Simulation summary

amorphous indium zinc oxide (1:3 In:Zn) with one O replaced by Cl, site: O, original neighbors: In 2.08 Å, In 2.11 Å, Zn 2.15 Å, In 2.35 Å by HSE (remark: a learned potential made the glass; not checked against measurements; one site in one model) => reaction energy ΔE for V_O (charge 0) + ½Cl2 → filled site (charge +1) with EF at the conduction band minimum (negative if favourable) -1.13 eV, reaction energy ΔE for V_O (charge +2) + ½Cl2 → filled site (charge +1) with EF at the conduction band minimum (negative if favourable) -0.63 eV
F on O's site in amorphous In-Ga-Zn oxide (In:Ga:Zn = 5:1:6), at an O site originally bonded to In at 1.99 Å, In at 2.19 Å, In at 2.20 Å, In at 2.24 Å by HISS (remark: a learned potential made the glass; not checked against measurements; one site in one model) => reaction energy ΔE for V_O (charge 0) + ½F2 → filled site (charge +1) with EF at the conduction band minimum (negative if favourable) -3.37 eV, reaction energy ΔE for V_O (charge +2) + ½F2 → filled site (charge +1) with EF at the conduction band minimum (negative if favourable) -3.97 eV